[r2SCAN meta-GGA] Mg3PtBi in P21/m, No. 11: real permittivity ε′ at 633 nm = 6.6, imaginary part of the dielectric function at 633 nm = 25
[r2SCAN meta-GGA] Li2CeAgBi2 in P-3m1: zz component of the Bi electric-field-gradient tensor in its principal axis system = 4.97 ×10²¹ V/m², Bi quadrupolar asymmetry parameter ηQ = 0.02, magnitude of the Bi quadrupole coupling constant = 50.7 MHz, highest pure quadrupole resonance frequency of bismuth = 8.45 MHz
[r2SCAN meta-GGA] ScZr2ZnO in P4/mmm: mean Sc Bader volume = 12.1 Å³, mean Zr Bader volume = 18.3 Å³, mean Zn Bader volume = 25.4 Å³, mean O Bader volume = 10.4 Å³
[r2SCAN+rVV10] Y6Rh2Te3S in C2/m: reflectance at a wavelength of 450 nm = 40 %, reflectance at a wavelength of 550 nm = 36 %, reflectance at a wavelength of 633 nm = 30 %, reflectance at a wavelength of 650 nm = 29 %